Calculated properties

CdN2Si (010) (Pna2_1), 13.3 Å film / r2SCAN+SOC / electron affinity: 3.87 eV
TiPtAu (I4mm) / DFT-LDA / density of states within about 0.2 eV of the Fermi energy: 0.486 states/eV per atom / mean Fermi velocity ⟨v_F⟩: 3.918 10⁵ m/s
tantalum disulfide (R-3m), fluorine atom occupying a sulfur lattice site (F(S)) (site 1 of 2), 1 in 16 / HSE06+D3(BJ) / energy of substitution: -1.35 eV
Ba2CuPPd6 (11-20) (R-3m), 6.8 Å film / DFT (PBEsol) / E_surf: 0.95 J/m2